According to HSE06 on r²SCAN geometries, an O atom (bonded to 2 In, 1 Ga and 1 Zn; 2.45 Å from the defect) at an O vacancy holding one H (charge -1; as H on metal; the missing O was bonded to 3 In; nearest metals In at 1.9 Å, In at 2.0 Å, In at 2.2 Å, Zn at 3.0 Å and In at 3.1 Å) in am-InGaZnO4 (remark: such values missed their lab check; a learned potential made the glass; it may ionize in a larger cell; metals trap two of the electrons, and in HSE06 such forms are almost never as stable as charge +1) has a quadrupole coupling C_Q of ¹⁷O of 1.80 MHz.